DFT results

We ran r²SCAN+D4 on In₇PSb₆ (I4̄m2, tetragonal) and found that its heat of formation is -0.22 eV per atom. When Fe₃Co₄Ge (P4/mmm, tetragonal) is calculated with DFT-r2SCAN, the heat of formation is -0.22 eV per atom. We ran RPA@PBEsol on Mn₂AlB₂ MAB phase (Cmmm, orthorhombic) (remark: doubtful: it includes the strain energy of another functional's geometry) and found that its heat of formation is -0.42 eV per atom. When ScZn₂SbO₆ (R3, rhombohedral) is calculated with DFT (LDA), the heat of formation is -2.16 eV per atom. We ran DFT-HSE06 on Zr₂NiS₄ (Cm, monoclinic) and found that its heat of formation is -1.55 eV per atom. When Zr₂B (R3̄m, rhombohedral) is calculated with PET-OMAD-S (machine-learned potential), the heat of formation is -0.53 eV per atom. We ran DFT-r2SCAN on Sr₂RuTlO₆ (Fm3̄m, cubic) (remark: not the ground state) and found that its heat of formation is -1.85 eV per atom. When TiN (P6̄m2, hexagonal) is calculated with r²SCAN+rVV10, the heat of formation is -1.69 eV per atom. In the lab, TiN (face-centred cubic, Fm-3m) shows a formation enthalpy of -336.6 kJ/mol (298 K).